| Formula | Symmetry | System | Functional | Remark | Result |
|---|---|---|---|---|---|
| UOSe | P4/nmm, No. 129 | - | MS0 | - | net spin moment 0.67 μ_B/atom |
| Sc5ZrRu6 | C2/m | Ti substituting for Sc (site 3 of 3), 1 in 10 | DFT (PBEsol) | - | D(E) averaged from about 0.4 eV below to about 0.4 eV above EF 0.762 states/eV per atom |
| MnKRb2F6 | I4/m, No. 87 | neutral missing F atom (6-fold site), 30-atom host supercell | r2SCAN meta-GGA | doubtful | computed largest energy gap near the Fermi level 1.424 eV |
| Na2Tl3Br5 | C2/m | - | DFT (PBEsol) | doubtful | electron band mass 0.45 mₑ |
| A15 PtV3 | - | Pt-site Cd, 1/8 substitution | r2SCAN+SOC | - | D(E) averaged from about 0.4 eV below to about 0.4 eV above EF 1.124 states/eV per atom |
| CuCsF3 | P4/mbm, No. 127 | (100) surface plane, t_film = 12.9 Å | SevenNet-0 (machine-learned potential) | - | surface formation energy 0.16 J m⁻² |
| CaCoSb2 | - | (101) film, about 8 Å thick (on the ordered crystal's own axes), with Sn for the outermost Sb | DFT (PBEsol) | - | WF 3.86 eV |
| GaCu8Si2 | Immm, No. 71 | - | DFT (PBEsol) | - | volume 12.2 Å³ per atom |